crystal & case & method & remark & core-level O 1s binding-energy shift (relative to its element's mean in the defect-free film) [eV] \\
\hline
amorphous InGaZnO4 & O atom (neighbours Ga at 1.84 Å (which has 5 O), Ga at 1.85 Å (4 O), Zn at 1.91 Å (4 O)), defect-free, quenched sample 7 & LAK ΔSCF on r²SCAN geometries & not checked against measurements; a learned potential made the glass & 0.70 \\